| Formula | Symmetry | Case | Functional | Remark | Minimum first-shell distance around H [Å] | d_max from H to its first coordination shell [Å] |
|---|---|---|---|---|---|---|
| H2CdO2 | P-3m1 | -2.4% biaxial strain in the (0001) plane | PBE+D3(BJ) | doubtful | 0.983 | 0.983 |